Computed values

| Formula | Symmetry | Functional | Remark | ΔH_mix relative to As2Sb2Te3 (R-3m) and As2Sb2Se3 (R-3m) [meV/atom] |
|---|---|---|---|---|
| As4Sb4TeSe5 | P2/m | hybrid DFT (HSE06) | doubtful: it includes the strain energy of another functional's geometry | 16.25 |